| formula | system | functional | remark | result |
|---|---|---|---|---|
| Mo_Ni substitutional defect at the coincidence interface between NiAl(110) and O-terminated SiO2(0001) (α-quartz) | Ni replaced by a solute atom 3.5 Å from the interface, coverage one solute per 1.74 nm², 15 and 8 surface cells matched, relative rotation 30°, SiO2 strained 2.9% and 0.8% | r²SCAN | not checked against measurements; an idealized interface, with no sites tried inside the SiO2; the partner has distorted | segregation energy relative to a substitutional site in bulk NiAl (negative = favorable segregation) -0.61 eV |
| Cl substituting for Al at the coincidence interface of NiAl(110) with two sheets of graphene | one solute atom per 1.04 nm², matched at 9:20 surface cells, rotated by 30°, graphene strained by 0.8% and -1.2% | r²SCAN+rVV10 | not checked against measurements; an idealized interface, with no sites tried inside the graphene; the solute relaxes over 1 Å off that site | solute segregation energy to the energetically preferred site from a substitutional site in bulk NiAl (negative if bound) -3.34 eV |